Simulation summary

Ag2SiSeS2 in #44 by r²SCAN+rVV10 -> net magnetic moment μ 0.00 μB per atom
FePt15Se16 in #42 by DFT-r2SCAN (remark: with spin-orbit coupling) -> E_compound − E_competing phases 66 meV per atom
AuGa in #62, (110) face by RPBE -> electron work function 4.21 eV
ZrTiAs in #62 by r²SCAN+rVV10 -> ΔEf -1.12 eV/atom